- orthorhombic sodium barium copper oxide NaBaCuO3 in Cmcm, gap: HSE06, wavelength: 675, thickness: 500: r2SCAN+rVV10 with independent particles and HSE06's gap, where absorption reaches 1 per μm (remark: by direct transitions alone, 0.06 eV above the indirect gap) photon energy at which absorption reaches 1 per μm 1.77 eV
- orthorhombic Rb2OTe in Cmc21: r2SCAN with independent particles and HSE06's gap, where absorption reaches 1 per μm (remark: by direct transitions alone, 0.07 eV above the indirect gap) photon energy at which absorption reaches 1 per μm 3.13 eV
- orthorhombic KBr2F in Pmc21, gap: HSE06, wavelength: 589, thickness: 500: r2SCAN with independent particles and HSE06's gap, where absorption reaches 1 per μm (remark: 0.75 eV above the gap) photon energy at which absorption reaches 1 per μm 3.89 eV
- tetragonal AgSiF5 in I-4: an independent-particle absorption spectrum (r2SCAN+rVV10, shifted to HSE06's gap) (remark: by direct transitions alone, 0.97 eV above the indirect gap) photon energy at which absorption reaches 1 per μm 5.95 eV
- Be(OH)F in Pna21, gap: G0W0, wavelength: 157, thickness: 500: r2SCAN+rVV10 with independent particles and G0W0's gap, where absorption reaches 1 per μm (remark: by direct transitions alone, 0.11 eV above the indirect gap) photon energy at which absorption reaches 1 per μm 11.50 eV
- trigonal CdSb2Br2 in P-3m1: r2SCAN with independent particles and rev-vdW-DF2's gap, where absorption reaches 1 per μm (remark: 0.42 eV above the gap) photon energy at which absorption reaches 1 per μm 0.84 eV
- monoclinic BiSBr (bismuth sulfobromide) in C2/m: r2SCAN+rVV10 with independent particles and r2SCAN+rVV10's gap, where absorption reaches 1 per μm (remark: by direct transitions alone, 0.49 eV above the indirect gap) photon energy at which absorption reaches 1 per μm 2.20 eV
- orthorhombic SiBr2 (silicon dibromide) in Pnma, gap: HSE06, wavelength: 282, thickness: 500: r2SCAN with independent particles and HSE06's gap, where absorption reaches 1 per μm photon energy at which absorption reaches 1 per μm 2.65 eV